First-principles data

[GGA-PBEsol] Ga2CoHf6 (No. 189): atomic volume = 18.6 Å³ per atom
[r2SCAN+U+rVV10] CrSe2 (No. 164): magnetic moment = 0.80 μ_B/atom